At the r2SCAN+D4 level, Rb substituting for Ba in BaMgB2O5 [C2] (1 in 6) (remark: doubtful: it includes the strain energy of another functional's geometry) shows an energy of substitution of 5.38 eV. At the hybrid DFT (HSE06) level, Pb_Sn in tetragonal Sr2Pt4Ga3Sn [P-4m2] (1 in 4) shows an energy of substitution of 0.81 eV. According to hybrid DFT (HSE06), In_Sn in tetragonal NiCuSn4 [P4/mmm] (1 in 16) has an energy of substitution of -0.27 eV. At the DFT (PBEsol) level, Ti_Si in zinc orthosilicate phase II (1 in 4) shows an energy of substitution of -0.34 eV. According to PET-OMat-S (machine-learned potential), Ga substituting for Al (11-fold site) in MgPtAl5 [P4/mmm] (1 in 20) has an energy of substitution of 0.16 eV. At the DFT (r2SCAN) level, Bi_As in tetragonal Sr2As [I4/mmm] (1 in 10) shows an energy of substitution of 0.51 eV. According to r2SCAN+D3(BJ), In substituting for Cr in V2CrS6 [P-1] (1 in 4) (remark: doubtful) has an energy of substitution of 1.70 eV. At the AM05 level, Sr_K (site 1 of 2) in rhombohedral K2ScTlCl6 [R3] (1 in 8) (remark: doubtful: it includes the strain energy of another functional's geometry) shows an energy of substitution of -0.10 eV. According to SOGGA11, W_Mo (site 1 of 2) in triclinic Hg2Mo2O7 [P-1] (1 in 8) (remark: doubtful: it includes the strain energy of another functional's geometry) has an energy of substitution of -0.57 eV. At the vdW-DF2 level, Ca_La in cubic SrLaAuIn [F-43m] (1 in 8) (remark: doubtful: it includes the strain energy of another functional's geometry) shows an energy of substitution of 0.08 eV. At the DFT (r2SCAN) level, Sn substituting for Ir in IrGe4 [P3121] (1 in 6) shows an energy of substitution of 3.58 eV. According to hybrid DFT (HSE06), Ir_Pt in hexagonal PtPd3 [P-6m2] (1 in 9) (remark: doubtful: it includes the strain energy of another functional's geometry) has an energy of substitution of 0.46 eV. According to r2SCAN+rVV10, Cr_V in cubic V3Te [Pm-3n] (1 in 24) has an energy of substitution of 0.98 eV. At the SevenNet-0 (machine-learned potential) level, Cr_Pt in FeSi-type PtAl (1 in 32) shows an energy of substitution of 1.43 eV. According to vdW-DF2, Bi_Hg in monoclinic MgHgZnTe3 [Cm] (1 in 6) (remark: doubtful: it includes the strain energy of another functional's geometry) has an energy of substitution of 0.79 eV. At the vdW-DF-cx level, Cl_S (next to 2 Mo and 1 W) in a sheet of WMoS2Se2 (1 in 12) (remark: doubtful: it includes the strain energy of another functional's geometry) shows an energy of substitution of 1.27 eV. At the DFT (PBEsol) level, Ni_Pd (next to 3 Ag, 6 Pd and 5 Sc) in rhombohedral Sc3Pd4Ag [R-3m] (1 in 16) shows an energy of substitution of 0.82 eV. According to mBEEF, Si_Al (4-fold site) in rhombohedral RuPtAl4 [R-3m] (1 in 16) has an energy of substitution of 0.43 eV. At the DFT (PBEsol) level, Se_P in tetragonal BaMg2P2 [I4/mmm] (1 in 18) (remark: doubtful) shows an energy of substitution of -0.74 eV. According to DFT (PBEsol), Nb substituting for Ti (site 1 of 2) in Cu2Ti3O8 [C2/m] (1 in 6) (remark: not the ground state) has an energy of substitution of 0.46 eV. According to DFT (r2SCAN), Y_Th (8-fold site) in hexagonal Th5Pb3 [P63/mcm] (1 in 20) has an energy of substitution of -0.32 eV. At the rVV10 level, C_Se in beta-gallium monoselenide [P63/mmc] (1 in 16) shows an energy of substitution of 3.88 eV. According to DFT (r2SCAN), N_S in monoclinic HfTiS2Se2 [C2/m] (1 in 12) (remark: doubtful: it includes the strain energy of another functional's geometry) has an energy of substitution of 1.19 eV. According to PET-OMat-S (machine-learned potential), Si_Al in orthorhombic AgAlSnSe4 [Imma] (1 in 4) has an energy of substitution of 1.58 eV. At the AM05 level, Al substituting for Pb (3-fold site) in Pb3O4 [P42/mbc] (1 in 12) (remark: doubtful: it includes the strain energy of another functional's geometry) shows an energy of substitution of -2.89 eV. At the hybrid DFT (HSE06) level, Bi_Se (site 4 of 6) in triclinic TeSe3O [P1] (1 in 18) (remark: doubtful: it includes the strain energy of another functional's geometry) shows an energy of substitution of 1.22 eV. At the DFT (r2SCAN) level, Al_Si (site 2 of 5) in monoclinic Ge6Si5C [Pm] (1 in 10) shows an energy of substitution of 0.77 eV. According to rMS-RPBEl, W_Mo in tetragonal MoPd6Al [P4/mmm] (1 in 4) (remark: doubtful: it includes the strain energy of another functional's geometry) has an energy of substitution of -0.04 eV. According to PET-OMAD-S (machine-learned potential), Li substituting for Mo in Mo [Im-3m] (1 in 32) has an energy of substitution of 1.24 eV. According to MACE-MPA-0 (machine-learned potential), Pd_Rh in hexagonal Mg2RhSn [P63/mmc] (1 in 8) has an energy of substitution of 0.01 eV. According to TM, Pt_Pd in trigonal HfPd2Te6 [P-3m1] (1 in 8) (remark: doubtful: it includes the strain energy of another functional's geometry) has an energy of substitution of -0.22 eV. At the DFT (r2SCAN) level, Mn_Ti in cubic TiTaCr4 [F-43m] (1 in 4) shows an energy of substitution of 1.02 eV.